hybrid DFT (HSE06) gives CsAlAs2O7 (space group P-1) a theoretical electronic band gap of 5.43 eV.
hybrid DFT (HSE06) gives SrCa3O4 (space group Pm-3m) a theoretical electronic band gap of 5.02 eV.
hybrid DFT (HSE06) predicts that Ge1 Ho1 Rb1 S3 (space group P2₁/m) (remark: 4f levels left out) has a theoretical electronic band gap of 1.75 eV.
hybrid DFT (HSE06) gives Ag4 F10 Sn1 (space group I4/m) a theoretical electronic band gap of 0.31 eV.
hybrid DFT (HSE06) gives Ba2 Fe2 O13 Ti4 (space group C2/m) a theoretical electronic band gap of 3.83 eV.
hybrid DFT (HSE06) gives Ca1 Cu1 O6 Se2 (space group C2/c) a theoretical electronic band gap of 3.95 eV.
hybrid DFT (HSE06) predicts that Cs3Pr2SmTe6 (space group C2/m) (remark: 4f levels left out) has a theoretical electronic band gap of 1.89 eV.
hybrid DFT (HSE06) predicts that Ba1 Mo1 N4 Zr1 (space group P2₁/m) has a theoretical electronic band gap of 2.65 eV.
hybrid DFT (HSE06) gives F5 Ga1 Mg1 (space group P2₁2₁2₁) a theoretical electronic band gap of 8.12 eV.
hybrid DFT (HSE06) predicts that As3 Cl1 Mn5 O12 (space group P6₃/m) has a theoretical electronic band gap of 3.49 eV.
hybrid DFT (HSE06) predicts that C₂₂H₃₆MnN₆O₁₂ (space group P-1) has a theoretical electronic band gap of 3.37 eV.
hybrid DFT (HSE06) gives Ag1 As3 S5 (space group C2/m) a theoretical electronic band gap of 0.85 eV.
r2SCAN+rVV10 gives In1 Se6 Sn3 (space group P2₁/m) a theoretical electronic band gap of 0.00 eV.
hybrid DFT (HSE06) gives C₁₁H₁₃N₃O₉Zn (space group P-1) a theoretical electronic band gap of 4.63 eV.
hybrid DFT (HSE06) gives Ba2 N2 O2 U1 (space group I4/mmm) a theoretical electronic band gap of 1.92 eV.
hybrid DFT (HSE06) predicts that FrK3H4 (space group I4/mmm) has a theoretical electronic band gap of 3.30 eV.
hybrid DFT (HSE06) predicts that Ac1 Cs2 Pa1 S4 (space group P2/m) has a theoretical electronic band gap of 0.00 eV.
hybrid DFT (HSE06) gives K4 S11 Ta2 (space group P-1) a theoretical electronic band gap of 2.61 eV.
hybrid DFT (HSE06) predicts that Co1 Cs2 O12 U3 (space group R-3m) has a theoretical electronic band gap of 2.28 eV.
DFT (r2SCAN) gives Cd2 F8 Pb1 Zn1 (space group P2/m) a theoretical electronic band gap of 3.95 eV.
hybrid DFT (HSE06) gives Mg1 O6 Pu1 Tl1 (space group P4₂nm) a theoretical electronic band gap of 2.32 eV.
hybrid DFT (HSE06) predicts that Fe1 Li2 O7 P2 (space group C2/c) has a theoretical electronic band gap of 4.31 eV.
DFT (r2SCAN) gives Ca8 Pt2 Si1 (space group Cm) a theoretical electronic band gap of 0.00 eV.
DFT (r2SCAN) predicts that Ir2 Ti3 Zn2 (space group Cmmm) has a theoretical electronic band gap of 0.00 eV.